* TiPdGe (titanium palladium germanide) (P-62m), r2SCAN structure: PBEsol + Boltzmann transport with a constant mean free path (remark: the same calculation in r2SCAN missed its lab check; the mean Hall coefficient's sign depends on the scattering that is assumed) weak-field ordinary Hall coefficient at 295 K with the magnetic field along the a axis -2.19 ×10⁻¹⁰ m³/C, ordinary Hall coefficient R0 in the low-field limit (T = 295 K, H ∥ c, negative for electrons) 7.99 ×10⁻¹⁰ m³/C, ordinary ⟨RH⟩ (295 K, B → 0, orientation average) 1.21 ×10⁻¹⁰ m³/C
* α-PbO2-type TiO2 with 2 Mg for Ti and 4 Ta for Ti in 12 formula units, lowest arrangement found, stress-free, space group P1: r2SCAN+rVV10 (remark: not checked against measurements; the α-PbO2-type cell's phonons weren't tested) average distance from Ta to its bonded neighbors 1.967 Å, effective coordination number (ECoN) of Ta 5.6, average distance from Ti to its bonded neighbors 1.940 Å, effective coordination number (ECoN) of Ti 5.4, average distance from Mg to its bonded neighbors 2.061 Å, effective coordination number (ECoN) of Mg 5.9
* surface reaction SiI3CH3_ads → CH3_ads + SiI3_ads on tetragonal WSi2(112), Si termination: r2SCAN+rVV10//rev-vdW-DF2 (remark: the same calculation in rev-vdW-DF2 missed its lab check; only an estimate, as no saddle converged) forward activation barrier from the adsorbed reactant 1.50 eV, transition-state energy referenced to the vapour-phase reactant 0.71 eV
* clean (100) surface of TiN, reaction Mo(NMe2)4 → Mo(NMe2)3* + NMe2* (Mo(NMe2)4 = tetrakis(dimethylamido)molybdenum), 1.16 nm² cell, gas at 10 Pa: transition-state theory on rev-vdW-DF2//r2SCAN+rVV10 (remark: this method missed its lab check on sticking probabilities; a higher saddle may lie on the way; a structure isn't fully relaxed; crowded by its periodic images; the path was followed in a higher electronic state; the product can fall back, so it assumes a further step that takes 1 s; with estimated vibrations) log10 of the net rate per site in s⁻¹ at 150 °C, for this reaction in the absence of competing ones 0.7, log10 of the net rate per site in s⁻¹ at 250 °C, for this reaction in the absence of competing ones 0.3, log10 of the net rate per site in s⁻¹ at 350 °C, for this reaction in the absence of competing ones 0.0, log10 of the net rate per site in s⁻¹ at 450 °C, for this reaction in the absence of competing ones -1.6